DFT results

Q: What does r2SCAN+rVV10 give for the etch step (*O)3Si(OH) + HF(g) + H2O(g) → (*O)2SiF(OH) + *OH + H2O(g) (HF breaking the Si-O back bond, with H2O as the proton's relay) on amorphous SiO2 terminated with free OH groups at 1.4 per nm² (Si site with initial Si-O bond lengths of 1.62, 1.63, 1.65 and 1.66 Å, cleavage of the 1.66 Å bond, 1.45 nm² surface cell) (remark: one patch of a glass that a learned potential made; one site of one small amorphous model; the surface is metastable, as it has a lower form; so low a frequency is only rough)?
A: The transition-state imaginary frequency ν‡ (lower limit) is 132 1/cm.

Task: estimate the B2GP-PLYP-D3(BJ)//ωB97X-D3(BJ) result for the gas-phase dissociative electron attachment e⁻ + InHEt → InEt⁻ + H (remark: not checked against measurements).
Answer: Eth (thermochemical, 0 K) 1.14 eV

Task: estimate the DD-PBE0 on r2SCAN+rVV10 geometries result for tin-alloyed rutile TiO2 containing 3 Sn in place of Ti per 8 formula units (one quasi-random cell, stress-free, space group Imm2) (remark: not checked against measurements; functionals give different space groups).
Answer: calculated band gap 3.44 eV

Q: What does RPBE give for an ordered alloy with gallium at a site fraction x = 1/4 on the aluminum sublattice of AlN [P63mc] (wurtzite, charge-neutral Al3GaN4 cell, space group P3m1, Ga occupying entire (0001) planes, (10-10)[-12-10] shear with all other stress components relaxed)?
A: The true shear stress at a shear strain of 1.4% is 1.63 GPa, the true shear stress at a shear strain of 3.5% is 4.04 GPa, the true shear stress at a shear strain of 7% is 7.87 GPa, the true shear stress at a shear strain of 10.5% is 11.3 GPa, the true shear stress at a shear strain of 14% is 14.2 GPa and the true shear stress at a shear strain of 17.5% is 16.4 GPa.

Q: What does scalar-relativistic PBE0 give for an isolated pair of neutral H and Hf atoms (lowest electronic state found, relative to the separate atoms) (remark: not checked against measurements; lacks spin-orbit coupling, which matters here)?
A: The V(r = 1 Å) is 8.764 eV, the V(r = 1.1 Å) is 4.651 eV, the V(r = 1.2 Å) is 1.904 eV, the V(r = 1.3 Å) is 0.066 eV and the V(r = 1.4 Å) is -1.143 eV.

Q: What does PBEsol ΔSCF on r2SCAN geometries give for an O atom (bonded to 1 Si at 1.66 Å and 2 Hf at 2.09 to 2.17 Å; bonded to the added Si; 3.9 Å into the amorphous HfO2 from the electrode's outer plane) at Si on Hf's site (3.1 Å into the amorphous HfO2 from the electrode's outer plane) in a stack of TiN(001)/a-HfO2/TiN(001) MIM structure with 5.2 added oxygen atoms per nm² (remark: atoms' shifts narrowly missed their lab check; one small model of the interface; the stack has a lower, rebuilt form; the oxide's binding energies are probably too high)?
A: The oxygen 1s photoelectron binding energy Eb below the Fermi level, calibrated to one experimental reference line is 530.50 eV.

Task: estimate the optB88-vdW//rev-vdW-DF2 result for the elementary step SiH3I* → SiH3* + I* on the Si-terminated (011) surface of MnP-type RhSi (axes b < a < c) (remark: not checked against measurements; a pose with a barely broken bond is lower).
Answer: surface reaction energy ΔE, each adsorbate in its own cell -1.11 eV

Task: estimate the scalar-relativistic PBE0 result for an isolated pair of neutral He and Al atoms (lowest electronic state found, relative to the separate atoms) (remark: not checked against measurements).
Answer: V(r = 0.05 Å) 5441.0 eV, V(r = 0.07 Å) 3502.5 eV, V(r = 0.1 Å) 2114.1 eV, V(r = 0.125 Å) 1497.0 eV, V(r = 0.15 Å) 1105.5 eV and V(r = 0.2 Å) 658.6 eV

Task: estimate the RPBE-D3//r2SCAN+rVV10 result for the OH/monoclinic HfO2(-111) adsorption system, bare surface (not dissociated, surface concentration 0.76E14 cm-2) (remark: not checked against measurements).
Answer: adsorption energy (negative if bound) -1.67 eV

Task: estimate the RPBE//r2SCAN+rVV10 result for the reaction SiH4(g) → SiH3* + H* (dissociative adsorption) at facing atoms of two dimer rows (bare Si and bare Si) on clean (001) surface of silicon with 2×1 periodicity (2.36 nm² slab cell) (remark: r2SCAN+rVV10 missed its lab check on barriers; a state with two lone dangling bonds may have a lower, spin-polarized form).
Answer: activation energy from the adsorbed state 0.12 eV, apparent barrier referenced to separated reactants 0.27 eV, barrier for the reverse reaction 1.57 eV and ΔE‡_overall, largest rise from any state to a subsequent one 0.27 eV

Task: estimate the r2SCAN+rVV10 result for bis(acetylacetonato)dioxomolybdenum adsorbed on a full inhibitor layer of aniline (bound by aniline → C6H6N* + ½ H2; 2.6 per nm²) on clean Mo(110) (lateral cell area: 1.54 nm²).
Answer: smallest separation between an O atom of the molecule and an H atom of an inhibitor 2.05 angstrom, Mo height of the precursor above the pristine layer's top heavy atom 3.0 angstrom and net Bader charge on the adsorbed molecule -0.35 e

Task: estimate the r2SCAN ΔSCF on r2SCAN+rVV10 geometries result for an I atom (bonded to 3 Ir of the surface) of reacted SiH2I2 (split into HISi (on Ir and O), OH (with O from the slab, with no bond to the surface) and I (on Ir)) on Ir(111) with one fcc-bound O atom per four top-layer Ir atoms (2×2 periodicity) (coverage = 0.98/nm2) (remark: not checked against measurements; other products may be lower).
Answer: I 3d5/2 binding energy shift relative to I bonded to Si in gas-phase SiH2I2 (work function of the adsorbate-free surface added) -1.57 eV, initial-state I 3d5/2 chemical shift referenced to Si-bonded I in the free SiH2I2 molecule, after adding the surface's pre-adsorption work function 1.75 eV and I 3d5/2 final-state shift (screening part only) vs. Si-bonded I in SiH2I2(g), after adding the adsorbate-free surface work function -3.32 eV

Task: estimate the LAK on r2SCAN geometries result for an In atom (bonded to 5 O; to 6 O without the defect; 3.77 Å from the defect) at interstitial H (charge -1; as H on metal; nearest metals Zn at 1.6 Å, Zn at 1.7 Å, Zn at 2.9 Å, Ga at 3.2 Å and In at 3.5 Å) in non-crystalline In–Ga–Zn oxide with [In]:[Ga]:[Zn] = 1:1:4 (remark: such values missed their lab check, which had only other elements; a learned potential made the glass; usually not the lowest form at this charge; includes a lasting rearrangement of the glass).
Answer: quadrupole coupling constant C_Q of ¹¹⁵In -210 MHz

Task: estimate the harmonic transition-state theory on optB88-vdW//rev-vdW-DF2 result for the reaction TiI4* + SiI3* → TiI3* + SiI4* on Si-terminated C49-TiSi2(021) (axes a < c < b) (remark: the same calculation in rev-vdW-DF2 missed its lab check on barriers; the surface itself rearranges; an adsorbate has partly split; close to its periodic image, so may depend on the cell's size; further bonds break past the saddle).
Answer: log10(kf/s⁻¹) at 200 °C, per site at unit coverages 1.3, log10(kf/s⁻¹) at 300 °C, per site at unit coverages 3.5 and log10(kf/s⁻¹) at 400 °C, per site at unit coverages 5.0

Task: estimate the DFT-HSE06 result for interstitial hydrogen in amorphous indium gallium zinc oxide (In:Ga:Zn = 5:1:3) (averaged across samples) (remark: a learned potential made the glass; not checked against measurements; the RPA puts such levels lower in energy).
Answer: Ec − E(+1/-1) between the ground-state sites of the two charge states (q = -1: hydride only) -1.18 eV

Task: estimate the HSE06 on r2SCAN geometries result for an O atom (bonded to 1 In, 1 Ga and 1 Zn at 1.86 to 2.12 Å) in non-crystalline In–Ga–Zn oxide with [In]:[Ga]:[Zn] = 1:3:6 (melt-quench model no. 1, without defects) (remark: such values missed their lab check; a learned potential made the glass).
Answer: ¹⁷O C_Q 5.33 MHz